DFT results

r²SCAN+rVV10 run on Ru at the coincidence interface of Cu(111) with two sheets of 2H-MoS2, on the most strongly compressed Cu site, 1.04 nm²/solute, 19:12 matched surface cells, rotated 6.6°, MoS2 strained by -0.2%/-0.2% (remark: not checked against measurements; an idealized interface, with no sites tried inside the MoS2) finished: E_seg relative to a substitutional site in bulk Cu (negative if bound) = 0.22 eV
GGA-PBEsol run on Al at the coincidence boundary between Cu (111) and W (110), solute coverage 1 atom per 1.11 nm², 10:8 coincidence cell, 5.3° rotation, W strained -0.3% and -2.3% (remark: not checked against measurements; an idealized interface, with no sites tried inside the W) finished: E_seg,min (from a bulk Cu substitutional site, negative if bound) = -0.13 eV
r²SCAN run on iridium at the coincidence-lattice interface of copper (111) with the (0001) face of β-phase Si3N4, most stable interstitial site, one solute atom per 0.50 nm², matched at 9:1 surface cells, rotated by 0°, Si3N4 strained by -0.3% and -0.3% (remark: not checked against measurements; an idealized interface, with no sites tried inside the Si3N4) finished: E_seg relative to a substitutional site in bulk Cu (negative if bound) = 0.95 eV
r²SCAN run on fcc Cu Σ7(111) twist GB with a solute In atom, substitutional at the most compressed Cu site, one solute per 1.16 nm² (remark: this method missed its lab check) finished: E_seg relative to a substitutional site in bulk Cu (negative if bound) = -0.01 eV
GGA-PBEsol run on Zn at the coincidence boundary between Cu (111) and hexagonal wurtzite AlN (0001) terminated by Al, 0.72 nm² of interface per solute atom, surface cell ratio 13:9, relative rotation 13.9°, residual AlN strain -2.2% / -2.2% (remark: not checked against measurements; an idealized interface, with no sites tried inside the AlN) finished: E_seg,min (from a bulk Cu substitutional site, negative if bound) = -0.01 eV
r²SCAN run on Pd at the Cu(111)/Ta-terminated rock-salt TaN(111) coincidence interface, 0.72 nm² of interface per solute atom, surface cell ratio 13:9, relative rotation 13.9°, residual TaN strain -2.3% / -2.3% (remark: not checked against measurements; an idealized interface, with no sites tried inside the TaN; the partner has distorted) finished: E_seg,min (from a bulk Cu substitutional site, negative if bound) = -0.08 eV
RPBE+D4 run on W at the Cu(111)/bilayer graphene coincidence interface, 1 solute per 0.66 nm², 12:13 surface-cell coincidence, twist 16.1°, graphene strain -1.5% and -1.5% (remark: not checked against measurements; an idealized interface, with no sites tried inside the graphene) finished: E_seg,min (from a bulk Cu substitutional site, negative if bound) = -0.01 eV
r²SCAN run on Zn at the coincidence boundary between Cu (111) and Ti (0001), solute on the most compressed Cu site, 1 solute per 0.66 nm², 4:3 surface-cell match, 30° rotation, Ti strained -0.6% and -0.6% (remark: not checked against measurements; an idealized interface, with no sites tried inside the Ti) finished: E_seg relative to a substitutional site in bulk Cu (negative if bound) = -0.01 eV
r²SCAN run on Sc at the Cu(111)/α-Al2O3(0001) coincidence interface with Al-terminated α-Al2O3, on the most strongly compressed Cu site, 0.72 nm²/solute, 13:4 matched surface cells, rotated 13.9°, Al2O3 strained by -4.2%/-4.2% (remark: not checked against measurements; an idealized interface, with no sites tried inside the Al2O3; the cell's two interfaces act on each other across the thin layer) finished: E_seg relative to a substitutional site in bulk Cu (negative if bound) = -2.68 eV